Calculated properties

reduced-density amorphous InGaZnO₄ (ρ = 4.75 g cm⁻³), O atom (bonded to 1 In, 1 Ga and 1 Zn; 3.27 Å from the defect) at an O vacancy (charge +2; the missing O was bonded to 1 In and 2 Ga; nearest metals In at 2.0 Å, Ga at 2.7 Å, Ga at 3.0 Å, Ga at 3.2 Å and Ga at 3.7 Å) by LAK on r2SCAN geometries (remark: such values missed their lab check; a learned potential made the glass; includes a lasting rearrangement of the glass) → ¹⁷O quadrupole coupling C_Q (eQV_zz/h) 4.75 MHz